First-principles data

rev-vdW-DF2 run on HBr adsorbed on Mo/Si-terminated tetragonal MoSi2(110) (remark: this method missed its lab check on binding energies) finished: free energy of adsorption with harmonic vibrational contributions at 200 °C and 10 Pa = 0.44 eV, free energy of adsorption with harmonic vibrational contributions at 300 °C and 10 Pa = 0.64 eV, free energy of adsorption with harmonic vibrational contributions at 400 °C and 10 Pa = 0.85 eV
rev-vdW-DF2 run on AlCl₂I surface species on a NiAl(100) slab with aluminum termination (remark: this method missed its lab check on binding energies; some starts fell apart, so it may be short-lived) finished: free energy of adsorption with harmonic vibrational contributions at 200 °C and 10 Pa = -1.58 eV, free energy of adsorption with harmonic vibrational contributions at 300 °C and 10 Pa = -1.32 eV, free energy of adsorption with harmonic vibrational contributions at 400 °C and 10 Pa = -1.06 eV
RPBE//rev-vdW-DF2 run on atomic F on Rh(100) (remark: the same calculation in rev-vdW-DF2 missed its lab check on binding energies) finished: free energy of adsorption with harmonic vibrational contributions at 200 °C and 10 Pa = -2.53 eV, free energy of adsorption with harmonic vibrational contributions at 300 °C and 10 Pa = -2.32 eV, free energy of adsorption with harmonic vibrational contributions at 400 °C and 10 Pa = -2.12 eV
rev-vdW-DF2 run on CHCNH₂ adsorbed on η2-CuAl(001) terminated by Al and Cu (axes b < c < a) (remark: this method missed its lab check on binding energies) finished: free energy of adsorption with harmonic vibrational contributions at 200 °C and 10 Pa = -1.23 eV, free energy of adsorption with harmonic vibrational contributions at 300 °C and 10 Pa = -0.95 eV, free energy of adsorption with harmonic vibrational contributions at 400 °C and 10 Pa = -0.67 eV
RPBE//rev-vdW-DF2 run on Cu(acac)2 adsorbed on Al-terminated θ-CuAl2(001), acac: acetylacetonate (remark: the same calculation in rev-vdW-DF2 missed its lab check on binding energies; the surface itself rearranges) finished: free energy of adsorption with harmonic vibrational contributions at 200 °C and 10 Pa = -0.66 eV, free energy of adsorption with harmonic vibrational contributions at 300 °C and 10 Pa = -0.33 eV, free energy of adsorption with harmonic vibrational contributions at 400 °C and 10 Pa = 0.00 eV
RPBE//rev-vdW-DF2 run on AlF₃ on Al-terminated ZrAl₃(110) with the ZrAl₃-type (D0₂₃) structure (remark: the same calculation in rev-vdW-DF2 missed its lab check on binding energies) finished: free energy of adsorption with harmonic vibrational contributions at 200 °C and 10 Pa = -0.46 eV, free energy of adsorption with harmonic vibrational contributions at 300 °C and 10 Pa = -0.21 eV, free energy of adsorption with harmonic vibrational contributions at 400 °C and 10 Pa = 0.04 eV
r2SCAN+rVV10//rev-vdW-DF2 run on surface-bound Al(CH₃CH(CH₂)CH₃)3 on Ni₂Al₃(101̄1) with aluminum termination (remark: the same calculation in rev-vdW-DF2 missed its lab check on binding energies; some starts fell apart, so it may be short-lived) finished: free energy of adsorption with harmonic vibrational contributions at 200 °C and 10 Pa = -0.14 eV, free energy of adsorption with harmonic vibrational contributions at 300 °C and 10 Pa = 0.15 eV, free energy of adsorption with harmonic vibrational contributions at 400 °C and 10 Pa = 0.45 eV
optB88-vdW//rev-vdW-DF2 run on cyclo-CH₂CH₂CH₂CH₂CH₂_ads at the Al/Ru-terminated RuAl(110) surface (remark: the same calculation in rev-vdW-DF2 missed its lab check on binding energies) finished: free energy of adsorption with harmonic vibrational contributions at 200 °C and 10 Pa = 0.40 eV, free energy of adsorption with harmonic vibrational contributions at 300 °C and 10 Pa = 0.65 eV, free energy of adsorption with harmonic vibrational contributions at 400 °C and 10 Pa = 0.90 eV
rev-vdW-DF2 run on CH3OH adsorbed on Ir(100) (remark: this method missed its lab check on binding energies) finished: free energy of adsorption with harmonic vibrational contributions at 200 °C and 10 Pa = 0.44 eV, free energy of adsorption with harmonic vibrational contributions at 300 °C and 10 Pa = 0.67 eV, free energy of adsorption with harmonic vibrational contributions at 400 °C and 10 Pa = 0.90 eV
optB88-vdW//rev-vdW-DF2 run on SiH₂I₂ on Si/Ti-terminated Ti₅Si₃(0001) (remark: the same calculation in rev-vdW-DF2 missed its lab check on binding energies; the program warned about an electronic state; an adsorbate has partly split; some starts fell apart, so it may be short-lived) finished: free energy of adsorption with harmonic vibrational contributions at 200 °C and 10 Pa = -1.80 eV, free energy of adsorption with harmonic vibrational contributions at 300 °C and 10 Pa = -1.53 eV, free energy of adsorption with harmonic vibrational contributions at 400 °C and 10 Pa = -1.27 eV
r2SCAN+rVV10//rev-vdW-DF2 run on adsorbed Mo[N(CH₃)₂]4 on the silicon-terminated (110) surface of Mo₅Si₃ (remark: the same calculation in rev-vdW-DF2 missed its lab check on binding energies; some starts fell apart, so it may be short-lived) finished: free energy of adsorption with harmonic vibrational contributions at 200 °C and 10 Pa = -0.92 eV, free energy of adsorption with harmonic vibrational contributions at 300 °C and 10 Pa = -0.56 eV, free energy of adsorption with harmonic vibrational contributions at 400 °C and 10 Pa = -0.21 eV